crystal; space group; case; method; remark; result
TiRh; -; film with its surfaces parallel to the (001) planes, roughly 8 Å in thickness, outermost Rh sites occupied by Ir; HSE; -; D(E) averaged from about 0.2 eV below to about 0.2 eV above E_F 0.473 states/eV per atom
(100)-oriented CoTi2Ge2 surface; P4/mbm; 12.1 Å slab; LDA; -; D(E) averaged from about 0.2 eV below to about 0.2 eV above E_F 0.635 states/eV per atom
(10-10)-oriented La2Ir surface; P-3m1; 10.9 Å slab; vdW-DF; -; D(E) averaged from about 0.2 eV below to about 0.2 eV above E_F 1.056 states/eV per atom
ZnSnSbBi; R3m; (11-20) surface, 6.8 Å film; r²SCAN; -; D(E) averaged from about 0.2 eV below to about 0.2 eV above E_F 0.559 states/eV per atom
(110)-oriented Sc4ZrAg5 surface; P4/mmm; 7.1 Å slab; HSE; -; D(E) averaged from about 0.2 eV below to about 0.2 eV above E_F 0.864 states/eV per atom
CaYAuGe; F-43m; (110) surface, 7.5 Å film; LDA; doubtful; D(E) averaged from about 0.2 eV below to about 0.2 eV above E_F 0.261 states/eV per atom
(101)-oriented Mg5Y surface; P4/mmm; 16.7 Å slab; r²SCAN+D3(BJ); doubtful; D(E) averaged from about 0.2 eV below to about 0.2 eV above E_F 0.658 states/eV per atom
BaIrNiZn; R3m; -; r²SCAN; -; "D(E) averaged from about 0.2 eV below to about 0.2 eV above E_F 0.527 states/eV per atom; average Fermi velocity 3.923 10⁵ m/s"
TiPt4; -; film with its surfaces parallel to the (001) planes, thickness ≈ 14 Å, indices referred to the ordered cell; r²SCAN; -; D(E) averaged from about 0.2 eV below to about 0.2 eV above E_F 0.816 states/eV per atom
(100)-oriented TaIr5 surface; Cmmm; 5.8 Å slab; HSE12s; -; D(E) averaged from about 0.2 eV below to about 0.2 eV above E_F 0.794 states/eV per atom
(11-20)-oriented Pd2NiGe4 surface; R-3m; 9.6 Å slab; optPBE-vdW; -; D(E) averaged from about 0.2 eV below to about 0.2 eV above E_F 0.475 states/eV per atom
CuAl4; R-3m; -; OFR2; -; D(E) averaged from about 0.2 eV below to about 0.2 eV above E_F 0.378 states/eV per atom
Hf3Zr2CN4; I4mm; (110) surface, 9.1 Å film; r²SCAN; -; D(E) averaged from about 0.2 eV below to about 0.2 eV above E_F 0.258 states/eV per atom
(0001)-oriented Pt3Al2 surface; P63/mmc; 13.0 Å slab; SOGGA; -; D(E) averaged from about 0.2 eV below to about 0.2 eV above E_F 0.352 states/eV per atom
(010)-oriented La3PSe2 surface; C2/m; 19.1 Å slab; HSE; -; D(E) averaged from about 0.2 eV below to about 0.2 eV above E_F 0.396 states/eV per atom
(010)-oriented SnGeTe3 surface; Ima2; 18.9 Å slab; GGA-PBEsol; doubtful; D(E) averaged from about 0.2 eV below to about 0.2 eV above E_F 0.212 states/eV per atom
Zr5Ru4Ni; P4/mmm; (110) surface, 9.1 Å film; HSE12s; -; D(E) averaged from about 0.2 eV below to about 0.2 eV above E_F 0.618 states/eV per atom
(11-20)-oriented PtAg3 surface; R-3m; 5.6 Å slab; r²SCAN+SOC; -; D(E) averaged from about 0.2 eV below to about 0.2 eV above E_F 0.469 states/eV per atom
Co2NiAgAl4; Cmmm; -; r²SCAN; -; D(E) averaged from about 0.2 eV below to about 0.2 eV above E_F 0.455 states/eV per atom
(11-20)-oriented Nb2CuCS2 surface; P3m1; 10.0 Å slab; HSEsol; -; D(E) averaged from about 0.2 eV below to about 0.2 eV above E_F 0.211 states/eV per atom
CaAlSi; I41md; -; GGA-PBEsol; -; D(E) averaged from about 0.2 eV below to about 0.2 eV above E_F 0.354 states/eV per atom
La2PtSe; R-3m; -; r²SCAN; -; D(E) averaged from about 0.2 eV below to about 0.2 eV above E_F 0.611 states/eV per atom
CrB; Cmcm; (100) surface, 8.7 Å film; GGA-PBEsol; -; D(E) averaged from about 0.2 eV below to about 0.2 eV above E_F 0.800 states/eV per atom
VPtSe3Te; Pm; -; TM; -; "D(E) averaged from about 0.2 eV below to about 0.2 eV above E_F 0.163 states/eV per atom; electron spin polarization in an energy window around E_F 22.10 %; largest atomic spin magnetic moment 1.182 μ_B"
(001)-oriented CaNiGa2 surface; Cmcm; 17.2 Å slab; GGA-PBEsol; -; D(E) averaged from about 0.2 eV below to about 0.2 eV above E_F 0.511 states/eV per atom
AgIn; -; film with its surfaces parallel to the (100) planes, thickness: approx. 13 Å, indexing: ordered cell, substitution: Sn for outermost In; GGA-PBEsol; -; D(E) averaged from about 0.2 eV below to about 0.2 eV above E_F 0.415 states/eV per atom
(110)-oriented Y3PdAg2 surface; P4/mmm; 7.5 Å slab; r²SCAN+SOC; -; D(E) averaged from about 0.2 eV below to about 0.2 eV above E_F 0.812 states/eV per atom
BaPt4Al4; I4/m; (001) surface, 9.2 Å film; HSE; doubtful; D(E) averaged from about 0.2 eV below to about 0.2 eV above E_F 0.472 states/eV per atom
MgHfBi; -; film with its surfaces parallel to the (100) planes, ~11 Å thick ({110} of the parent tetragonal lattice), outermost Mg replaced by Cd; HISS; -; D(E) averaged from about 0.2 eV below to about 0.2 eV above E_F 0.306 states/eV per atom
Ni2Ga2Al; -; film with its surfaces parallel to the (11-20) planes, thickness: approx. 8 Å, indexing: ordered cell, substitution: Sn for outermost Al; MS-B86bl; -; D(E) averaged from about 0.2 eV below to about 0.2 eV above E_F 0.410 states/eV per atom
TiRu; -; film with its surfaces parallel to the (110) planes, roughly 9 Å in thickness, outermost Ti sites occupied by Ta; LDA; -; D(E) averaged from about 0.2 eV below to about 0.2 eV above E_F 0.580 states/eV per atom
(110)-oriented Y2ZnAl surface; Fm-3m; 7.5 Å slab; mBEEF; doubtful; D(E) averaged from about 0.2 eV below to about 0.2 eV above E_F 0.692 states/eV per atom